Simulation summary

With DFT (r2SCAN), we obtain for a substitutional Ag impurity at the Cu site in Ca4Cu (space group P-1) (1-in-6 replacement) a substitution energy of -0.5 eV. Calculations on a substitutional Ca impurity at the Sb site (3-fold site) in Sb2AsS2 (space group C2/m) (1-in-12 replacement) with r2SCAN+D3(BJ) yield a substitution energy of -2.5 eV. Calculations on a substitutional Pd impurity at the Cu site in černýite (copper cadmium tin sulfide) (1-in-8 replacement) with r2SCAN+rVV10 yield a substitution energy of 1.1 eV. With r2SCAN+D3(BJ)-ATM, we obtain for a substitutional Mo impurity at the W site in hafnium tungstate (HfW2O8) (space group P-3m1) (1-in-6 replacement) a substitution energy of 0.7 eV. With DFT (PBEsol), we obtain for a substitutional Ge impurity at the Si site (next to 3 Ni and 6 Ti) in TiNiSi (space group P-62m) (1-in-9 replacement) a substitution energy of 0.4 eV. Calculations on Si substituting for Ge (site 1 of 8) in Y4FeGe8 (space group Pmm2) (1 in 16) with DFT (PBEsol) yield a substitution energy of 0.3 eV. With DFT (r2SCAN), we obtain for Sb substituting for S (site 4 of 4) in Cd4HgS4Se (space group P1) (1 in 16) a substitution energy of 2.2 eV. With BEEF-vdW, we obtain for Li substituting for Mg (12-fold site) in Mg2Rh (space group P-62m) (1 in 18) (remark: doubtful: it includes the strain energy of another functional's geometry) a substitution energy of 0.3 eV. Calculations on a substitutional Cr impurity at the Al site in rhombohedral BiAlO3 (1-in-8 replacement) with DFT (PBEsol) yield a substitution energy of 2.9 eV. Calculations on a substitutional Ge impurity at the In site (site 2 of 6) in In6NP4As (space group P3m1) (1-in-18 replacement) with optB86b-vdW (remark: doubtful: it includes the strain energy of another functional's geometry) yield a substitution energy of 0.6 eV. With BEEF-vdW, we obtain for a substitutional Sb impurity at the Te site (site 1 of 2) in Cd6SSe3Te2 (space group Pm) (1-in-8 replacement) (remark: doubtful: it includes the strain energy of another functional's geometry) a substitution energy of 1.5 eV. With TM, we obtain for a substitutional Zr impurity at the Nb site in niobium monosulfide (NbS) (space group P-3m1) (1-in-18 replacement) (remark: doubtful: it includes the strain energy of another functional's geometry) a substitution energy of -1.2 eV.